DFT results

formula; space group; case; functional; remark; result; experiment
MgAgInSn; F-43m; on the lattice of MgAgHgSn; r²SCAN; -; "N(E) within ~0.2 eV of EF 0.332 states/eV per atom; Fermi velocity averaged over the Fermi surface 9.218 10⁵ m/s"; -
B2 RuAl; -; +2% (111) biaxial strain; r²SCAN; -; "N(E) within ~0.2 eV of EF 0.787 states/eV per atom; Fermi velocity averaged over the Fermi surface 5.593 10⁵ m/s; E_strain 14.31 meV atom⁻¹; average in-plane stress (σxx + σyy)/2 (tensile > 0) 8.386 GPa"; -
rhombohedral Li2Sn2C3; R3m, No. 160; 4 GPa; r²SCAN; -; N(E) within ~0.2 eV of EF 0.292 states/eV per atom; -
trigonal WZrS2Se2; P3m1, No. 156; -; rev-vdW-DF2; doubtful; N(E) within ~0.2 eV of EF 0.194 states/eV per atom; -
hexagonal CoNbSe4; P-6m2, No. 187; -1.5% (0001) biaxial strain; r²SCAN; -; N(E) within ~0.2 eV of EF 0.692 states/eV per atom; -
hexagonal TaP; P-6m2, No. 187; -2.25% (11-20) biaxial strain; PBE; -; "N(E) within ~0.2 eV of EF 0.157 states/eV per atom; Fermi velocity averaged over the Fermi surface 4.137 10⁵ m/s; E_strain 20.13 meV atom⁻¹; average in-plane stress (σxx + σyy)/2 (tensile > 0) -8.850 GPa"; -
Pt3PdGeSi3; Pm; -1% uniaxial strain along [100]; LDA; -; "N(E) within ~0.2 eV of EF 0.235 states/eV per atom; E_strain 0.782 meV atom⁻¹; uniaxial stress (+ tensile, − compressive) -1.659 GPa"; -
tetragonal Ba2PbSnO6; P4/mmm, No. 123; -; PBE; doubtful; N(E) within ~0.2 eV of EF 0.059 states/eV per atom; -
trigonal TaWS2Se2; P3m1, No. 156; 6 GPa; PBE+D3(BJ); -; N(E) within ~0.2 eV of EF 0.434 states/eV per atom; -
orthorhombic MgAgCu; Imma, No. 74; -; AM05; -; N(E) within ~0.2 eV of EF 0.390 states/eV per atom; -
Ge2SbGaTe5; P3m1; -1.6% biaxial strain in the (0001) plane; LDA; -; "N(E) within ~0.2 eV of EF 0.329 states/eV per atom; E_strain 3.562 meV atom⁻¹; average in-plane stress (σxx + σyy)/2 (tensile > 0) -1.313 GPa"; -
tetragonal Pb3Si; P-4m2, No. 115; -; rSCAN; -; "N(E) within ~0.2 eV of EF 0.223 states/eV per atom; Fermi velocity averaged over the Fermi surface 6.639 10⁵ m/s"; -
KHgCl3; Pm-3m; at 1 GPa; r²SCAN; -; N(E) within ~0.2 eV of EF 0.036 states/eV per atom; -
orthorhombic Ti2SiGe; Pmmm, No. 47; -; WC; -; "N(E) within ~0.2 eV of EF 0.578 states/eV per atom; Fermi velocity averaged over the Fermi surface 3.841 10⁵ m/s"; -
rhombohedral Zr4C3N; R-3m, No. 166; -; r²SCAN; -; N(E) within ~0.2 eV of EF 0.154 states/eV per atom; -
monoclinic Pt3NiSi4; Pm, No. 6; -0.5% (001) biaxial strain; PBE; -; "N(E) within ~0.2 eV of EF 0.294 states/eV per atom; E_strain 0.650 meV atom⁻¹; average in-plane stress (σxx + σyy)/2 (tensile > 0) -1.305 GPa"; -
CaAu5; F-43m; -3% biaxial strain in the (111) plane; RPBE; -; N(E) within ~0.2 eV of EF 0.340 states/eV per atom; -
tetragonal LiMg; P4/mmm, No. 123; in the LiBi lattice; WC; -; "N(E) within ~0.2 eV of EF 0.432 states/eV per atom; Fermi velocity averaged over the Fermi surface 9.382 10⁵ m/s"; -
ScAgC2; P4/nmm; at 6 GPa; r²SCAN; -; N(E) within ~0.2 eV of EF 0.187 states/eV per atom; -
orthorhombic ZrNb2N3; Immm, No. 71; -2.4% (100) biaxial strain; BLYP; -; "N(E) within ~0.2 eV of EF 0.391 states/eV per atom; E_strain 21.70 meV atom⁻¹; average in-plane stress (σxx + σyy)/2 (tensile > 0) -12.08 GPa"; -
hexagonal BaAu5; P6/mmm, No. 191; -; r²SCAN; -; N(E) within ~0.2 eV of EF 0.457 states/eV per atom; -
monoclinic Ag4CuNiSn2; Pm, No. 6; -3.6% (001) biaxial strain; PBEsol; -; N(E) within ~0.2 eV of EF 0.382 states/eV per atom; -
B2 CoFe; Pm-3m; at 5 GPa; PBEsol; -; "N(E) within ~0.2 eV of EF 0.739 states/eV per atom; Fermi velocity averaged over the Fermi surface 3.793 10⁵ m/s; spin polarization ratio near the Fermi energy -57.05 %; maximum local spin moment 2.716 μ_B"; CoFe (Pm-3m) at ambient pressure: ordered moment = 2.9 μB (for Fe, ordered alloy, neutron diffraction and magnetometer)
MnCoPtNi; Pmm2; -0.5% biaxial strain in the (100) plane; PBEsol; -; "N(E) within ~0.2 eV of EF 1.172 states/eV per atom; Fermi velocity averaged over the Fermi surface 2.237 10⁵ m/s; spin polarization ratio near the Fermi energy -13.06 %; maximum local spin moment 3.174 μ_B; E_strain 1.031 meV atom⁻¹; average in-plane stress (σxx + σyy)/2 (tensile > 0) -2.061 GPa"; -